Computed values

Q: What does HSE06 on r²SCAN geometries give for an O atom (bonded to 3 Ga; 3.81 Å from the defect) at interstitial H (charge -1; as a hydroxyl; nearest metals Ga at 2.4 Å, Ga at 2.4 Å, Ga at 2.5 Å, Ga at 2.8 Å and Ga at 3.2 Å) in glassy Ga2O3 (remark: such values missed their lab check; a learned potential made the glass; metals trap two of the electrons, and in HSE06 such forms are almost never as stable as charge +1; includes a lasting rearrangement of the glass)?
A: The ¹⁷O QCC (C_Q) is 6.15 MHz.

Q: What does LAK on r²SCAN geometries give for an O atom (bonded to 2 In, 1 Ga and 1 Zn; 2.85 Å from the defect) at an O vacancy holding two H (charge 0; as two H on metals; the missing O was bonded to 2 In and 1 Zn; nearest metals In at 2.0 Å, In at 2.4 Å, Zn at 3.2 Å, Ga at 3.3 Å and Ga at 3.6 Å) in glassy InGaZnO4 (remark: such values missed their lab check; a learned potential made the glass)?
A: The ¹⁷O QCC (C_Q) is -2.23 MHz.

Q: What does HSE06 on r²SCAN geometries give for an O atom (bonded to 1 Ga and 2 Zn; 3.10 Å from the defect) at an O vacancy holding one H (charge +1; as H on metal; the missing O was bonded to 2 In and 2 Zn; nearest metals Zn at 1.8 Å, Zn at 1.9 Å, In at 2.0 Å, In at 2.6 Å and In at 3.7 Å) in amorphous phase of In-Ga-Zn-O with 4:2:3 cation stoichiometry (remark: such values missed their lab check; a learned potential made the glass)?
A: The ¹⁷O QCC (C_Q) is 5.05 MHz.

Task: estimate the LAK on r²SCAN geometries result for an O atom (bonded to 1 Ga and 3 Zn at 1.86 to 2.19 Å) in amorphous gallium zinc oxide with an atomic Ga:Zn ratio of 1:1 (undefected host, quenched structure no. 2) (remark: such values missed their lab check; a learned potential made the glass).
Answer: ¹⁷O QCC (C_Q) 2.64 MHz